Computed values

| formula | symmetry | functional | result |
|---|---|---|---|
| neutral OV center in 3C-SiC with three side C atoms under (−1.2, −1.2, −1.2)% strain | - | ΔSCF r2SCAN | photon energy of the ZPL 1.090 eV |
| KBi2CuS4 | R3m | r2SCAN | calculated density 5.50 g cm⁻³; decomposition energy (negative if stable) 39 meV/atom; cohesive energy per atom 3.25 eV/atom |
| InTiSeBr5 | Pc | r2SCAN+rVV10 | volume 29 Å³/atom |
| CsSrGe2 | No. 59 | PBE | calculated density 4.29 g cm⁻³; decomposition energy (negative if stable) 74 meV/atom; cohesive energy per atom 2.80 eV/atom; N(E_F) 0.61 per eV per atom |
| TaO(AsO4) | No. 85 | r2SCAN | compression modulus 76 GPa |
| Al in Si(001) at +1.5% strain under H at Δμ = −0.12 eV | - | r2SCAN | surface energy σ 0.412 J m⁻²; clearing potential Δμ_clear -1.07 eV; average surface stress σ_s 0.218 N/m; distance to the nearest phase transition 0.065 eV |
| LaLuAs | No. 139 | r2SCAN+rVV10 | calculated density 8.22 g cm⁻³; cohesive energy per atom 5.07 eV/atom; N(E_F) 0.817 per eV per atom |
| Hf2Ti2NbSn3 | C2/m | LDA | calculated density 9.79 g cm⁻³; N(E_F) 0.72 per eV per atom |